Q: What does PBEsol give for Hf3Nb4Ag [P4/mmm]?
A: The logarithmic average phonon frequency ω_log is 14.2 meV, the London penetration depth λL in the clean limit is 61 nm, the superconducting coherence length in the clean limit is 39 nm, the relative spread of the superconducting gap Δk across the Fermi surface is 50 % and the λ⟨ω²⟩ is 226 meV².

Task: estimate the r²SCAN result for CuBe4 [P-3m1, No. 164].
Answer: logarithmic average phonon frequency ω_log 37.9 meV, intrinsic London penetration depth calculated with r²SCAN 36 nm, ξ0 (clean limit, r2SCAN) 2865 nm and r2SCAN product λ⟨ω²⟩ of EPC constant and mean square phonon frequency 851 meV²

Q: What does PBEsol give for LaPb2 [Cmmm, No. 65]?
A: The logarithmic average phonon frequency ω_log is 7.1 meV, the London penetration depth λL in the clean limit is 58 nm, the superconducting coherence length in the clean limit is 1536 nm and the λ⟨ω²⟩ is 37 meV².

Task: estimate the PBEsol result for CoSn-type NiIn.
Answer: logarithmic average phonon frequency ω_log 15.2 meV and λ⟨ω²⟩ 56 meV²

Task: estimate the PBEsol result for PdGaSi [F-43m, No. 216].
Answer: logarithmic average phonon frequency ω_log 11.5 meV, London penetration depth λL in the clean limit 35 nm, superconducting coherence length in the clean limit 361 nm, relative spread of the superconducting gap Δk across the Fermi surface 28 % and λ⟨ω²⟩ 227 meV²

Q: What does PBEsol give for NbP [P63/mmc]?
A: The logarithmic average phonon frequency ω_log is 22.5 meV and the λ⟨ω²⟩ is 275 meV².

Task: estimate the PBEsol result for RaBaPb2 [Amm2, No. 38].
Answer: logarithmic average phonon frequency ω_log 6.2 meV and λ⟨ω²⟩ 13 meV²

Q: What does PBEsol give for K2Pb7 [P-3m1, No. 164]?
A: The logarithmic average phonon frequency ω_log is 2.9 meV, the London penetration depth λL in the clean limit is 85 nm, the superconducting coherence length in the clean limit is 90 nm, the relative spread of the superconducting gap Δk across the Fermi surface is 19 % and the λ⟨ω²⟩ is 30 meV².

Task: estimate the PBEsol result for Cu2ZrS4 [P-3m1, No. 164].
Answer: logarithmic average phonon frequency ω_log 14.6 meV, London penetration depth λL in the clean limit 75 nm, superconducting coherence length in the clean limit 1475 nm, relative spread of the superconducting gap Δk across the Fermi surface 203 % and λ⟨ω²⟩ 185 meV²

Q: What does PBEsol give for Ta2B [I4/m]?
A: The logarithmic average phonon frequency ω_log is 20.6 meV, the London penetration depth λL in the clean limit is 51 nm, the superconducting coherence length in the clean limit is 1525 nm and the λ⟨ω²⟩ is 285 meV².

Q: What does PBEsol give for ErNb3C4 [R-3m]?
A: The logarithmic average phonon frequency ω_log is 29.1 meV, the London penetration depth λL in the clean limit is 58 nm, the superconducting coherence length in the clean limit is 18 nm, the relative spread of the superconducting gap Δk across the Fermi surface is 28 % and the λ⟨ω²⟩ is 1656 meV².

Task: estimate the PBEsol result for Ra2Pt [P63mc, No. 186].
Answer: logarithmic average phonon frequency ω_log 5.2 meV and λ⟨ω²⟩ 6 meV²